We ran r²SCAN+rVV10 on cubic vanadium diselenide (No. 205) and found that its largest atom-resolved magnetic moment is 2.40 μB, its saturation magnetisation μ_0M_s is 0.58 T and its lowest energy among non-FM spin configurations, referenced to FM is 15.7 meV per magnetic atom.